compound; space group; case; method; result
AgSbSe2; R-3m, no. 166; constrained to the AgAsSe2 lattice; GGA-PBE; "mean density of states in a window of roughly ±0.2 eV centred on EF 0.189 states/eV per atom; average Fermi velocity 6.090 10⁵ m/s"
iridium boride Ir2B3; C2/m, no. 12; uniaxial strain ε = +0.75% along [001]; GGA-PBE; mean density of states in a window of roughly ±0.2 eV centred on EF 0.315 states/eV per atom